DFT results

Within vdW-DF-cx, the (11-20) surface of KHBr2 in P63/mmc (5.1 Å film) is found to have an electron affinity of 1.37 eV. Within PBEsol, the (010) facet of ordered In$_{0.25}$Ga$_{0.75}$P$_{0.25}$Sb$_{0.75}$ in P1 (t$_{film}$ = 4.3 Å) is found to have an electron affinity of 3.82 eV. The (010) facet of ordered In$_{0.5}$Ga$_{0.5}$BAs$_{2}$ in P1 (t$_{film}$ = 9.2 Å) was studied in r2SCAN, where its electron affinity equals 4.46 eV. Within vdW-DF-C09, a sheet of Hf4PtS10 in C2/m (1 layer) is found to have an electron affinity of 5.15 eV. Within LDA, the (11-20) surface of W2MoSiC4 in P3m1 (4.7 Å film) is found to have an electron affinity of 4.81 eV. The (1 0 1) surface of rubidium palladium iodide Rb2PdI6 in No. 87 (6.3 Å thick film) was studied in HSE06, where its electron affinity equals 4.86 eV. The (010) facet of GaAlBAs$_{3}$ in Cm (t$_{film}$ = 7.5 Å) was studied in r2SCAN, where its electron affinity equals 4.40 eV. Within HISS, a (001) film of magnesium arsenide MgAs$_{2}$ (ca. 8 Å thick) is found to have an electron affinity of 3.27 eV. The (11-20) facet of ordered Mg$_{0.4}$Zn$_{0.6}$S$_{0.4}$Te$_{0.6}$ in R3m (t$_{film}$ = 4.2 Å) was studied in r2SCAN, where its electron affinity equals 2.92 eV. A (0001) film of lithium nickel oxide Li$_{2}$NiO$_{2}$ (ca. 10 Å thick) was studied in PBEsol, where its electron affinity equals 1.21 eV. Measurements on Te (P3121) find an electron affinity of 4.44 eV (298 K). Within MS2, the (0001) surface of trigonal Te in P3121 (11.9 Å film) is found to have an electron affinity of 5.02 eV. Within r2SCAN, the (001) facet of ordered Sr$_{0.8}$Ca$_{0.2}$O in I4/m (t$_{film}$ = 10.1 Å) is found to have an electron affinity of 0.80 eV.